r²SCAN predicts that the (001) surface plane of Ti₄MoC₄ in I4/m (film 6.5 angstroms in thickness) has a density of states within about 0.2 eV of the Fermi level of 0.401 states/eV per atom. GGA-PBEsol gives ScIn₂N₃ in P3m1 a calculated smallest direct gap of 0.709 eV. HSE predicts that the (11-20) surface of InGa4N2As3 in R3m (7.4 Å film) has an ionization energy of 5.26 eV. PBEsol+DMFT predicts that HCrO₂ in Pc has a largest lasting moment of a d shell in the paramagnet of 2.921 μB and a largest instantaneous moment of a d shell of 3.059 μB. optPBE-vdW gives ScPdAuCu in I4̄m2 a density of states within about 0.4 eV of the Fermi level of 0.392 states/eV per atom. GGA-PBEsol gives Rh₈Sn in I4/mmm (remark: without LO-TO splitting) a highest zone-center phonon of 221 cm⁻¹. GGA-PBEsol gives CdHg₃ZnTe₅ in Imm2 (remark: without LO-TO splitting) a highest zone-center phonon of 171 cm⁻¹. revPBE0 predicts that Sc3In2AlN6 in P2/m has a calculated widest gap near the Fermi level of 2.842 eV and a calculated gap between filled and empty levels of 2.842 eV. r²SCAN gives thallium on the aluminum site (Tl_Al) in V₇Al in R3̄m (1-in-4 replacement) a substitution energy of 1.66 eV. r²SCAN gives MgZnSn₂P₄O₁₆ in C2/m a hole mass (harmonic mean over directions) of 1.972 m_e and an energy of mixing from MgSnP2O8 and ZnSnP2O8 in the C2/m structure of 0.582 meV/atom. r²SCAN predicts that a neutral aluminum vacancy defect (Vac_Al) in Ti₇Al in Fm3̄m (simulation box of 32 atoms) has a density of states within about 0.4 eV of the Fermi level of 1.466 states/eV per atom. optB88-vdW predicts that barium on the strontium site (Ba_Sr) (18-fold site) in Sr₅InAl₈ in R3̄m (1-in-20 replacement) has a density of states within about 0.4 eV of the Fermi level of 0.462 states/eV per atom. MACE-MPA-0 (machine-learned potential) gives a neutral Zn-on-Se antisite (site 3 of 3) in Y6ZnSe5 in C2/m (36-atom cell, from the pure elements) a formation energy of 3.18 eV. rev-vdW-DF2 predicts that the (112̄0) surface plane of Na₂Li₂SrP₂ in R3̄m (film 11.1 angstroms in thickness) has an ionization energy of 3.75 eV. r2SCAN+SOC gives a neutral tungsten antisite on the niobium site (W_Nb) in NbWO₄ in I4₁md (relative to the pure elements, supercell of 36 atoms) (remark: doubtful: it includes the strain energy of another functional's geometry) a formation energy of 2.20 eV. r²SCAN gives neutral oxygen at an interstitial site (Oᵢ) in Sc₂HfZr₄Ti in P4/mmm (simulation box of 32 atoms) a density of states within about 0.4 eV of the Fermi level of 1.271 states/eV per atom. HSE gives MgRuGa in Amm2 a density of states within about 0.2 eV of the Fermi level of 0.262 states/eV per atom. r²SCAN predicts that β-W-type Nb₃In has a density of states within about 0.4 eV of the Fermi level of 1.265 states/eV per atom. LDA predicts that the (112̄0) surface plane of Fe₂CoNi in R3m (film 3.7 angstroms in thickness) has a magnetic moment of 2.02 μB per atom. MACE-MPA-0 (machine-learned potential) predicts that YMnSiN in P4/nmm has a volume of 14.0 Å³ per atom. r²SCAN gives the (11-20) surface of BeHgZn2S4 in R3m (9.4 Å film) an electron affinity of 3.96 eV. HSEsol predicts that lead on the magnesium site (Pb_Mg) in MgRu₂Ge₂ in I4/mmm (1-in-5 replacement) has a density of states within about 0.4 eV of the Fermi level of 0.257 states/eV per atom. LDA (VWN) predicts that PrNiZn in P6̄2m has a density of states within about 0.4 eV of the Fermi level of 2.945 states/eV per atom, a spin polarisation near the Fermi level of 73.16 % and a largest spin moment on one atom of 1.916 μB. GGA-PBEsol gives Ti₄NiPt₃Ge₄ in P4̄3m a hole mass (harmonic mean over directions) of 0.699 m_e, a shear modulus (Hill average) of 69.87 GPa, a Young's modulus (Hill average) of 183.6 GPa, a highest zone-centre vibration of the computed cell of 299.0 cm⁻¹, an energy of mixing from TiPtGe and TiNiGe in the F-43m structure of 13.58 meV/atom and a Poisson's ratio (Hill average) of 0.314.